compound	symmetry	case	method	remark	result
Hf2VSi2Ge	Cmmm	-	PBEsol	-	DOS within ~0.4 eV of E_F 0.760 states/eV per atom
Ba2Sr8Mg	C2/m, monoclinic	(100)-oriented surface, 8.3 Å thick layer	GAM	doubtful: it includes the strain energy of another functional's geometry	E_surf 0.5 J/m2
Ba2Bi2O2Te3	C2/m, monoclinic	(010)-oriented surface, 4.3 Å thick layer	optPBE-vdW	doubtful: it includes the strain energy of another functional's geometry	E_surf 0.4 J/m2
Pd2TeSeI4	Pm, monoclinic	-	MS-B86bl	-	DOS within ~0.4 eV of E_F 0.226 states/eV per atom